Calculated properties

Nb on the Hf site adjacent to interstitial N in monoclinic HfO₂ [P2₁/c] (charge +1, spin 1/2, about C1 symmetry, nucleus: O with 1 Nb at 1.98 Å and 2 Hf at 2.10 to 2.14 Å, 2.9 Å from the atom with the most spin) was studied in r2SCAN on HSE06 geometries (remark: this charge is never the stable one), where its net unpaired spin inside the atomic Voronoi polyhedron equals 0.013 electrons. Within r2SCAN on HSE06 geometries, P on the Si site adjacent to a C vacancy defect in zinc-blende SiC (3C polytype, charge +2, spin 1/2, about C3v symmetry, nucleus: C with 4 Si at 1.88 to 1.89 Å, 4.68 Å from the atom with the most spin, mean of 3 alike) is found to have a net unpaired spin inside the atomic Voronoi polyhedron of 0.013 electrons.